Calculated properties

r²SCAN predicts that CuGa3As2Se2 in P-4m2, No. 115 has an E_f of -0.50 eV per atom.

r²SCAN gives rock-salt thorium monocarbide in Fm-3m, No. 225 an E_f of -0.41 eV per atom. Experimentally, it has a formation enthalpy of -125.5 kJ/mol (cubic, 298 K).

r²SCAN gives YMgSn2 in I-42m, No. 121 an E_f of -0.56 eV per atom.

r²SCAN predicts that Cd2Sn2As3N in C2, No. 5 has an E_f of -0.05 eV per atom.

r²SCAN predicts that K5Na3Ta3Nb5O24 in P1 has an E_f of -2.81 eV per atom.

PBEsol gives Ti2WSi6 in C222, No. 21 an E_f of -0.61 eV per atom.

r²SCAN predicts that RaZnO2 in P3_121, No. 152 has an E_f of -2.16 eV per atom.

r²SCAN predicts that Mn2Fe3Ga3 in Cm has an E_f of -0.11 eV per atom.

r²SCAN gives Sc4Tl2O in I4/mmm, No. 139 an E_f of -1.20 eV per atom.

r²SCAN gives Li2CaZn4 in I4/mmm, No. 139 an E_f of -0.23 eV per atom.

r²SCAN gives Sc3FeC4 in Immm, No. 71 an E_f of -0.50 eV per atom.

r2SCAN+rVV10 gives In3AsP2 in Cc, No. 9 an E_f of -0.35 eV per atom.